Computed values

formula; method; r(Sn–Cl) of the reacting bond in the first reactant [Å]; Sn–Cl Mayer bond order in the first reactant (reacting bond); Hirshfeld atomic charge on tin in reactant 1 [e]; internuclear distance of the reacting H–N bond in the second reactant [Å]; Mayer bond order in reactant 2 of the H–N bond involved in the reaction
gas-phase ligand exchange SnCl2 + HN(CH3)2 → Sn(N(CH3)2)Cl + HCl; ωB97X-D3(BJ); 2.35; 1.01; 0.49; 1.01; 0.98